DFT results

At the r2SCAN level, orthorhombic WMnCo2P2 in Pmn21, No. 31 shows an electronic DOS in a window of about ±0.4 eV centered on the Fermi energy of 0.461 states/eV per atom, a spin polarisation near the Fermi level of -3.68 % and a maximum local spin moment of 3.229 Bohr magnetons.
At the PBEsol level, monoclinic Na2LiSc3N3Cl3 in Cm, No. 8 shows an E_form of -1.63 eV per atom.
At the PBEsol level, rhombohedral CoPd (10-10) in R-3m, No. 166 (thickness t = 6.1 Å) shows a magnetic moment per atom of 1.10 μB per atom.
According to PBE, tetragonal BaMn2Sb2 (101) in I4/mmm, No. 139 (thickness t = 4.2 Å) (remark: not the ground state) has an electronic DOS in a window of about ±0.2 eV centered on the Fermi energy of 0.789 states/eV per atom, a spin polarisation near the Fermi level of -26.68 % and a maximum local spin moment of 3.276 Bohr magnetons.
At the LDA level, a (100) thin film of indium bismuthide (≈12 Å thick, Bi → As substitution at the outermost Bi sites) shows a work function of 4.44 eV.
At the PBEsol level, a nanosheet of Ge4SeS3 shows a mean distance to the closest neighbouring atom of 2.403 Å, a z_max − z_min of the atomic positions of 2.507 Å, a lattice parameter a of 7.600 Å, a unit cell dimension b of 8.042 Å, an average distance from Se to its 3 nearest neighbors of 2.596 Å and an average distance from S to its 3 nearest neighbors of 2.472 Å.
At the GFN1-xTB (tight binding) level, a neutral C vacancy in Ge3C in P3m1 (36-atom cell) shows an electronic DOS in a window of about ±0.4 eV centered on the Fermi energy of 0.220 states/eV per atom.
At the PBEsol level, Zr2InC MAX phase in P63/mmc shows a lattice parameter a of 3.331 Å and a cell parameter along the c axis of 14.93 Å. In the lab, Zr2InC (P63/mmc) shows a = 3.34, c = 14.91 Å (MAX phase).
At the PBEsol level, rocksalt cesium iodide (001) (thickness t = 11.4 Å) shows a valence band maximum below the vacuum level of 5.47 eV. Experiment gives CsI (Pm-3m) an ionisation energy of 6.45 eV (photoelectric threshold).
According to PBEsol, orthorhombic magnesium germanium nitride (100) in Pna21, No. 33 (thickness t = 11.0 Å) has a surface energy of 1.77 J/m2.
At the PBE+D3(BJ) level, a nanosheet of Sn5Ge5H4 shows a calculated energy band gap of 0.33 eV.
At the TPSS level, LaIrCd in P-62m (remark: doubtful: it includes the strain energy of another functional's geometry) shows an E_form of -0.47 eV per atom.